DFT results

DFT-PBEsol run on Fe3InSn2 [P6/mmm] (remark: not the ground state) finished: elastic constant C13 = 51.06 GPa, elastic constant C33 = 225.5 GPa, elastic constant C44 = 59.74 GPa, largest spin moment on one atom = 1.821 μB, Poisson's ratio (Hill average) = 0.261, longitudinal speed of sound in a polycrystal = 4.976 km/s
DFT (r2SCAN) run on CuAu-I-type MnNi finished: density of states within about 0.4 eV of the Fermi level = 0.679 states/eV per atom, highest zone-centre vibration of the computed cell = 264.5 cm⁻¹, largest spin moment on one atom = 3.735 μB